DFT (r2SCAN) gives tetragonal K2Na8O5 (I4/m, #87) (metal: Na) a cathodic limit vs. Na of 0.28 V, a Na capacity of the first reduction step of 157 mAh/g, an oxidation potential vs. Na metal of 1.42 V and a Na capacity of the first oxidation step of 157 mAh/g.

DFT (r2SCAN) predicts that cubic sodium metaantimonate (Fd-3m, #227) (metal: Na) has a cathodic limit vs. Na of 1.64 V, a Na capacity of the first reduction step of 124 mAh/g, an oxidation potential vs. Na metal of 3.81 V and a Na capacity of the first oxidation step of 111 mAh/g.

DFT (r2SCAN) gives hexagonal LiNa5O6 (P-62m, #189) (metal: Na) a cathodic limit vs. Na of 2.13 V, a Na capacity of the first reduction step of 74 mAh/g, an oxidation potential vs. Na metal of 2.22 V and a Na capacity of the first oxidation step of 277 mAh/g.

DFT (r2SCAN) predicts that monoclinic Mg3Mn2Na5Se10 (C2/m, #12) (metal: Na) has a cathodic limit vs. Na of 1.96 V, a Na capacity of the first reduction step of 25 mAh/g, an oxidation potential vs. Na metal of 1.96 V and a Na capacity of the first oxidation step of 37 mAh/g.